Computed values

Q: What does r2SCAN0 give for rhombohedral CsRb2Ag3As2 (space group #166)?
A: The computed width of the largest electronic gap close to EF is 2.735 eV and the computed energy separation between the highest filled and lowest empty states is 2.735 eV.

Q: What does DFT (PBEsol) give for the (111) surface of AuCu3-type UAl3 (slab thickness = 4.9 Å) (remark: not the ground state)?
A: The surface energy per unit area is 1.67 J/m^2.

Task: estimate the hybrid DFT (HSE06) result for O incorporated on the F sublattice (O_F) (site 2 of 2) in monoclinic LiVF6 (space group #12) (16.7% O doping) (remark: doubtful).
Answer: computed width of the largest electronic gap close to EF 2.834 eV

Task: estimate the hybrid DFT (HSE06) result for monoclinic Mg2Cd2STe3 (space group #8).
Answer: minimum interatomic distance 2.546 Å